Computed values

When tetragonal VW<sub>2</sub>B<sub>2</sub> (space group P4/mbm) is calculated with PET-OMAD-S (machine-learned potential), the bulk modulus is 296 GPa.
When monoclinic Mo<sub>2</sub>GeSi<sub>3</sub> (space group C2) is calculated with MACE-MPA-0 (machine-learned potential), the bulk modulus is 221 GPa.